| Crystal | Symmetry | System | Method | Result |
|---|---|---|---|---|
| (1 1 0)-oriented Sc3Ni surface | Pnma | no spin | DFT (r2SCAN) | surface energy 1.49 J/m2 |
| Cu2Se3 | C2 | - | r2SCAN+rVV10 | formation energy -0.07 eV/atom |